SnIn2SrCl6 (R3, rhombohedral) | r2SCAN+rVV10 | conduction-band density-of-states effective mass: 2.7 m_0 | effective conduction band density of states (300 K): 1.1e+20 cm^-3 | splitting between the lowest and second-lowest conduction bands: 0.45 eV | effective mass of a hole (m*h): 1.6 m_0 | hole DOS mass mdh: 1.5 m_0 | effective density of states at the valence band edge at 300 K: 4.6e+19 cm^-3